DFT results

| formula | symmetry | case | method | remark | result |
|---|---|---|---|---|---|
| KGdSe2 | R-3m, no. 166 | - | MACE-MPA-0 (machine-learned potential) | - | Voigt–Reuss–Hill shear modulus 21.27 GPa; Hill-averaged Young's modulus 52.37 GPa; stiffness matrix element C11 72.69 GPa; stiffness matrix element C12 17.21 GPa; stiffness matrix element C13 16.95 GPa; stiffness matrix element C33 49.42 GPa |
| SnAl7Ir2Ba2 | P2/m, no. 10 | - | MACE-MPA-0 (machine-learned potential) | - | Voigt–Reuss–Hill shear modulus 25.90 GPa; Hill-averaged Young's modulus 68.25 GPa; Poisson's ratio (Voigt–Reuss–Hill average) 0.318; polycrystalline longitudinal sound velocity 4.030 km/s; v_t (polycrystal) 2.083 km/s; Debye characteristic temperature from elastic data 246.2 K |
| SnTlCaNa | F-43m, no. 216 | - | rev-vdW-DF2 | - | Voigt–Reuss–Hill shear modulus 23.14 GPa; Hill-averaged Young's modulus 55.82 GPa; stiffness matrix element C11 60.56 GPa; stiffness matrix element C12 17.19 GPa; stiffness matrix element C44 24.17 GPa |
| Cu3Pt3Hf2 | Pmmm, no. 47 | - | MACE-MPA-0 (machine-learned potential) | - | Voigt–Reuss–Hill shear modulus 60.26 GPa; Hill-averaged Young's modulus 162.8 GPa; Poisson's ratio (Voigt–Reuss–Hill average) 0.351; polycrystalline longitudinal sound velocity 4.140 km/s; v_t (polycrystal) 1.983 km/s; Debye characteristic temperature from elastic data 267.1 K |
| C9H3I2NO2S | C2/c, no. 15 | - | rVV10 | - | Voigt–Reuss–Hill shear modulus 4.96 GPa; Hill-averaged Young's modulus 13.11 GPa; Poisson's ratio (Voigt–Reuss–Hill average) 0.323 |
| Pd4Cu3Sn2 | C2/m | - | PET-OMat-S (machine-learned potential) | - | Voigt–Reuss–Hill shear modulus 38.75 GPa; Hill-averaged Young's modulus 106.3 GPa; Poisson's ratio (Voigt–Reuss–Hill average) 0.372; polycrystalline longitudinal sound velocity 4.313 km/s; v_t (polycrystal) 1.946 km/s; Debye characteristic temperature from elastic data 262.6 K |
| NiGeO3 | R-3, no. 148 | - | rigid-ion Morse (force field) | - | Voigt–Reuss–Hill shear modulus 97.30 GPa; Hill-averaged Young's modulus 251.2 GPa; Poisson's ratio (Voigt–Reuss–Hill average) 0.291; polycrystalline longitudinal sound velocity 7.353 km/s; v_t (polycrystal) 3.995 km/s; Debye characteristic temperature from elastic data 620.7 K |
| LiBSe2 | I-42d, no. 122 | - | PET-OMat-S (machine-learned potential) | - | Voigt–Reuss–Hill shear modulus 25.73 GPa; Hill-averaged Young's modulus 66.43 GPa; stiffness matrix element C11 96.97 GPa; stiffness matrix element C12 25.41 GPa; stiffness matrix element C13 43.52 GPa; stiffness matrix element C33 62.09 GPa |
| PtAgSr6 | P-3, no. 147 | - | PET-OMat-S (machine-learned potential) | - | Voigt–Reuss–Hill shear modulus 9.89 GPa; Hill-averaged Young's modulus 24.92 GPa; highest Γ-point phonon frequency of the simulation cell 139.8 1/cm; configurational energy (R-3 ordering taken as zero) 9.339 meV/atom; Poisson's ratio (Voigt–Reuss–Hill average) 0.260; polycrystalline longitudinal sound velocity 2.828 km/s |
| NbHfSi2C4 | P3m1, no. 156 | - | PET-OMat-S (machine-learned potential) | - | Voigt–Reuss–Hill shear modulus 59.06 GPa; Hill-averaged Young's modulus 159.2 GPa; stiffness matrix element C11 297.2 GPa; stiffness matrix element C12 99.21 GPa; stiffness matrix element C13 108.2 GPa; stiffness matrix element C33 350.5 GPa |
| NiPd8Fe2 | C2/m, no. 12 | - | EAM (force field) | - | Voigt–Reuss–Hill shear modulus 53.94 GPa; Hill-averaged Young's modulus 147.9 GPa; Poisson's ratio (Voigt–Reuss–Hill average) 0.371; polycrystalline longitudinal sound velocity 4.875 km/s; v_t (polycrystal) 2.208 km/s; Debye characteristic temperature from elastic data 307.9 K |
| Ni3PdPt2 | P2/m, no. 10 | - | MACE-MPA-0 (machine-learned potential) | - | Voigt–Reuss–Hill shear modulus 81.70 GPa; Hill-averaged Young's modulus 216.8 GPa; Poisson's ratio (Voigt–Reuss–Hill average) 0.327; polycrystalline longitudinal sound velocity 4.766 km/s; v_t (polycrystal) 2.419 km/s; Debye characteristic temperature from elastic data 340.4 K |
| Sr2Mg2ZnGa3Si4 | Cm | - | PET-OMat-S (machine-learned potential) | - | Voigt–Reuss–Hill shear modulus 25.90 GPa; Hill-averaged Young's modulus 66.34 GPa; Poisson's ratio (Voigt–Reuss–Hill average) 0.281; polycrystalline longitudinal sound velocity 4.549 km/s; v_t (polycrystal) 2.513 km/s; Debye characteristic temperature from elastic data 304.1 K |
| ordered InAu2Sb0.5As0.5 | I4/mmm, no. 139 | - | PET-OMat-S (machine-learned potential) | - | Voigt–Reuss–Hill shear modulus 8.76 GPa; Hill-averaged Young's modulus 25.21 GPa; Poisson's ratio (Voigt–Reuss–Hill average) 0.438 |
| CuNi2Co3 | P3m1, no. 156 | - | PET-OMat-S (machine-learned potential) | - | Voigt–Reuss–Hill shear modulus 82.29 GPa; Hill-averaged Young's modulus 214.1 GPa; stiffness matrix element C11 307.1 GPa; stiffness matrix element C12 135.4 GPa; stiffness matrix element C13 98.10 GPa; stiffness matrix element C33 334.7 GPa |
| Cu5Ag4Co | P3m1, no. 156 | - | PET-OMat-S (machine-learned potential) | - | Voigt–Reuss–Hill shear modulus 33.23 GPa; Hill-averaged Young's modulus 91.08 GPa; stiffness matrix element C11 172.3 GPa; stiffness matrix element C12 110.3 GPa; stiffness matrix element C13 76.95 GPa; stiffness matrix element C33 181.8 GPa |
| Au5Co | C2/m, no. 12 | - | EAM (force field) | - | Voigt–Reuss–Hill shear modulus 33.87 GPa; Hill-averaged Young's modulus 95.39 GPa; Poisson's ratio (Voigt–Reuss–Hill average) 0.408; polycrystalline longitudinal sound velocity 3.481 km/s; v_t (polycrystal) 1.370 km/s; Debye characteristic temperature from elastic data 183.4 K |
| Pu2Pt2Ga | P4/mbm | - | PET-OMat-S (machine-learned potential) | not the ground state | Voigt–Reuss–Hill shear modulus 31.15 GPa; Hill-averaged Young's modulus 84.36 GPa; stiffness matrix element C11 119.9 GPa; stiffness matrix element C12 75.33 GPa; stiffness matrix element C13 84.90 GPa; stiffness matrix element C33 146.5 GPa |
| Co4EuP3 | P4/mmm, no. 123 | at the lattice parameters of EuCu4P3 | SevenNet-0 (machine-learned potential) | - | Voigt–Reuss–Hill shear modulus 19.57 GPa; Hill-averaged Young's modulus 48.20 GPa; stiffness matrix element C11 180.8 GPa; stiffness matrix element C12 27.41 GPa; stiffness matrix element C13 20.67 GPa; stiffness matrix element C33 6.50 GPa |
| CaNiCl6 | R-3 | - | PBEsol+U | - | Voigt–Reuss–Hill shear modulus 13.44 GPa; Hill-averaged Young's modulus 36.51 GPa; stiffness matrix element C11 60.46 GPa; stiffness matrix element C12 29.32 GPa; stiffness matrix element C13 34.49 GPa |
| MgLa2Cu3Al4 | P-4m2 | - | PBEsol | - | Voigt–Reuss–Hill shear modulus 35.43 GPa; Hill-averaged Young's modulus 92.55 GPa; stiffness matrix element C11 117.6 GPa; stiffness matrix element C12 57.48 GPa; stiffness matrix element C13 65.93 GPa; stiffness matrix element C33 102.6 GPa |
| Ag4LuYO8 | I-4, no. 82 | - | SevenNet-l3i5 (machine-learned potential) | - | Voigt–Reuss–Hill shear modulus 37.69 GPa; Hill-averaged Young's modulus 103.7 GPa; stiffness matrix element C11 199.5 GPa; stiffness matrix element C12 102.8 GPa; stiffness matrix element C13 99.97 GPa; stiffness matrix element C33 246.1 GPa |
| Mg2SnCdTe4 | C2/m | - | PET-MAD-S 1.6 (machine-learned potential) | - | Voigt–Reuss–Hill shear modulus 26.17 GPa; Hill-averaged Young's modulus 65.90 GPa; Poisson's ratio (Voigt–Reuss–Hill average) 0.259; polycrystalline longitudinal sound velocity 3.732 km/s; v_t (polycrystal) 2.128 km/s; Debye characteristic temperature from elastic data 230.9 K |
| ScSiO | R-3m, no. 166 | - | PBEsol | - | Voigt–Reuss–Hill shear modulus 71.76 GPa; Hill-averaged Young's modulus 180.3 GPa; stiffness matrix element C11 221.8 GPa; stiffness matrix element C12 90.48 GPa; stiffness matrix element C13 74.22 GPa; stiffness matrix element C33 193.7 GPa |